Simulation summary

Within r2SCAN+rVV10, R-3m PdCoO2(01-12) on P63mc ZnO(10-10) is found to have a shortest interatomic distance across the interface of 1.96 angstrom and an interface dipole potential of -0.06 eV.
orthorhombic YGe₃(010)/rock-salt LiH(100) was studied in r2SCAN+rVV10, where its shortest interatomic distance across the interface equals 2.40 angstrom and its interface dipole potential equals 0.96 eV.